First-principles data

a TaNb₄Fe₄Si₄(001) slab (I4/m) was studied in r²SCAN, where its surface energy equals 2.8 J/m².
a perovskite LaTaON₂(130) slab (Imma) was studied in r2SCAN+rVV10, where its surface energy equals 1.8 J/m².
Within r²SCAN, a tetragonal Fe₂B(321) slab (I4/mcm) is found to have a surface energy of 2.9 J/m².
a Li₂₃Mg₆V₃N₁₆(211) slab (I4̄3m) was studied in r²SCAN, where its surface energy equals 0.8 J/m².